DFT results

CuCo3Ni2S8 (R3m), Cd substituting for Ni (4-fold site), 1 in 4; PBEsol; lattice constant a 6.666 Å; lattice parameter c 16.33 Å; mean distance between the dopant and its 4 nearest neighbours 2.414 Å; per-atom volume change ΔV/V_0 4.585 %